Task: estimate the DFT (r2SCAN) result for orthorhombic Hf₃P₃Pd₄ [Pnma].
Answer: B0 184 GPa

When ZrC (Fm-3m) is measured, the work function is 3.8 eV.
Q: What does r2SCAN+rVV10 give for the (100) surface of rock-salt ZrC [Fm-3m]?
A: The workfunction is 4.2 eV.

Q: What does r2SCAN+U+rVV10 give for MgMn2SnO6 [R3]?
A: The average volume per atom is 11 Å³/atom.

Q: What does r2SCAN+rVV10 give for monoclinic Al₂O₉Y₄?
A: The B0 is 145 GPa.

Task: estimate the r2SCAN+rVV10 result for tetragonal Bi₄Sc₅Te [I4/m].
Answer: elongation ratio of the Wulff shape 1, equilibrium crystal shape (ECS) flatness 1, mean specific surface energy of the Wulff polyhedron 0.62 J m-2, 5 nm particle formation energy -0.809 eV atom⁻¹ and sphericity of the Wulff shape 0.81

Task: estimate the r2SCAN+rVV10 result for rhombohedral Pt₃Te₂ [R32].
Answer: average volume per atom 21 Å³/atom

Q: What does DFT (r2SCAN) give for the (100) surface of CaO3 [Aea2]?
A: The ionization energy (IE) calculated with a semilocal XC functional is 5.04 eV and the electron affinity at the semilocal level is 2.04 eV.

Q: What does DFT (r2SCAN) give for a neutral Hf-site vacancy (VHf) in orthorhombic HfRhSi [Pnma]?
A: The net moment change per monovacancy (ΔM_vac) is 0.00 μB.

Q: What does DFT (r2SCAN) give for cubic HoTl [Pm3̄m] (remark: 4f moments left out)?
A: The net spin moment is 0.0 μ_B/atom.

Task: estimate the r2SCAN+U result for monoclinic Cl₆MnSr₂ [P2₁/c].
Answer: density 3.16 g/cm3 and energy relative to competing phases 4 meV per atom

Q: What does r2SCAN+rVV10 give for a (021)-oriented orthorhombic Se₉Sn₂Sr₄ surface [Pbam] (remark: perhaps lowered by a distortion)?
A: The γ_surf is 0.5 J m-2.

Task: estimate the DFT (r2SCAN) result for a (111)-oriented tetragonal Hf₃Si₂ surface [P4/mbm].
Answer: γ_surf 2.2 J m-2

Q: What does DFT (r2SCAN) give for cubic Ga₂LiPd [Fm3̄m]?
A: The formation energy per atom is -0.5 eV atom⁻¹.

As measured, SiSe2 (phase not stated) has a band gap of 2.4 eV.
Q: What does hybrid DFT (HSE06) give for SiSe2 [P21/c]?
A: The calculated smallest valence-to-conduction band separation at the same k-point is 3.25 eV and the calculated Eg^SOC is 3.24 eV.

Q: What does DFT (r2SCAN) give for the (310) surface of Cr3Ir [Pm-3n]?
A: The γ_surf is 2.5 J m-2.

Task: estimate the hybrid DFT (HSE06) result for DyNbO4 [I41/a] (remark: without spin-orbit coupling).
Answer: HSE06 conduction-band complexity factor 5.4, HSE06 conduction-band effective mass in the light-mass direction 2.04 m_0, HSE06 electron effective mass along the heaviest direction 23.26 m_0, smallest HSE06 direct gap between the first and second conduction bands near the band edge 0.00 eV, assured electron Fermi-surface complexity factor Nv*K* at the HSE06 level 5.3 and assured electron density-of-states effective mass (HSE06) 8.96 m_0